DFT results

CdSn2Te3 (I4/mmm), neutral Sn vacancy, 30-atom cell, from the pure elements
functional: hybrid DFT (HSE06)
remark: doubtful: it includes the strain energy of another functional's geometry
formation enthalpy: 0.4 eV